Computed values

## the reaction SiCl2CH3* → SiClCH3* + Cl* on Si-terminated NbSi2(10-12)
optB88-vdW//rev-vdW-DF2 results
remark: the same calculation in rev-vdW-DF2 missed its lab check
activation barrier from the adsorbed reactant: 0.26 eV

## OH* dissociation to H* and O* on the Si-terminated NiSi2(111) surface
RPBE//rev-vdW-DF2 results
activation barrier from the adsorbed reactant: 1.63 eV

## WO2Cl2(ads) → WOCl2(ads) + O(ads) on the W(110) surface
rev-vdW-DF2 results
remark: this method missed its lab check; a pose with a barely broken bond is lower; the saddle has no imaginary mode on a rigid slab; it probably has a faster way to split; further bonds break past the saddle
activation barrier from the adsorbed reactant: 0.28 eV

## MoH2* → MoH* + H* on the Mo/N-terminated β-Mo2N(001) surface
optB88-vdW//rev-vdW-DF2 results
remark: the same calculation in rev-vdW-DF2 missed its lab check
activation barrier from the adsorbed reactant: 0.75 eV

## H loss from NH2N* to give NHN* and H* on the N-terminated (10-11) facet of epsilon-TaN
RPBE//rev-vdW-DF2 results
activation barrier from the adsorbed reactant: 1.05 eV

## CH3NC(CH2)NCH3* → CH3NCCH2* + CH3N* on Si-terminated IrSi(011) (b < a < c)
optB88-vdW//rev-vdW-DF2 results
remark: the same calculation in rev-vdW-DF2 missed its lab check
activation barrier from the adsorbed reactant: 1.19 eV

## decomposition of adsorbed Ir(C2H4)2 to adsorbed Ir(C2H4) and adsorbed C2H4 on the Ir(211) surface
rev-vdW-DF2 results
remark: this method missed its lab check
activation barrier from the adsorbed reactant: 0.13 eV

## reaction cyclo[CH(SiCl)CHCHCHCH]* → cyclo[CH(Si)CHCHCHCH]* + Cl* on Ni/Si-terminated NiSi(010) (axes b < a < c)
r2SCAN+rVV10//rev-vdW-DF2 results
remark: the same calculation in rev-vdW-DF2 missed its lab check; the top lies below the separated reactants or products
activation barrier from the adsorbed reactant: 0.47 eV

## the reaction SiH2N(C(CH3)(NCH3))(CH3)* → SiHN(C(CH3)(NCH3))(CH3)* + H* on Ru(0001)
optB88-vdW//rev-vdW-DF2 results
remark: the same calculation in rev-vdW-DF2 missed its lab check
activation barrier from the adsorbed reactant: 0.04 eV

## bond-breaking step that turns adsorbed TiHNCl into adsorbed TiNCl plus hydrogen adatom on N/Ti-terminated TiN(100)
optB88-vdW//rev-vdW-DF2 results
remark: the same calculation in rev-vdW-DF2 missed its lab check
activation barrier from the adsorbed reactant: 1.70 eV

## elementary step *CH3NCH2 → *CH3NCH + *H on the Si/Ti-terminated (131) facet of TiSi2 (C54 structure, a < b < c)
optB88-vdW//rev-vdW-DF2 results
remark: the same calculation in rev-vdW-DF2 missed its lab check
activation barrier from the adsorbed reactant: 0.66 eV
energy of the transition state relative to the gas-phase reactant: -1.56 eV

## the reaction SiH3SiH2SiH2* → SiH2SiH2* + SiH3* on Si-terminated Mo3Si(110)
rev-vdW-DF2 results
remark: this method missed its lab check; an adsorbate has partly split
activation barrier from the adsorbed reactant: 0.21 eV